gas-phase reaction Si(OMe)3(Me-amd) → Si(OMe)3 + Me-amd, Me-amd: N,N'-dimethylacetamidinato by PBE0-D3(BJ) => shortest Si-N bond to the ligand that leaves, measured in the reactant before dissociation 1.750 Å, longest Si-N contact to the leaving ligand before dissociation, in the reactant 2.677 Å, total Mayer-Wiberg bond order to the leaving ligand 0.81, compliance-based force constant of the bond that breaks 366 N/m, Bader fragment charge of the leaving ligand before dissociation -0.76 e, vertical electronic dissociation energy (unrelaxed fragments) 461 kJ/mol